Calculated properties

| crystal | symmetry | theory | cell volume per atom [Å^3/atom] |
|---|---|---|---|
| B3 Nb1 | C2/c | DFT (r2SCAN) | 8.7 |
| CaSc5Bi6 | C2/m | r²SCAN+rVV10 | 27.7 |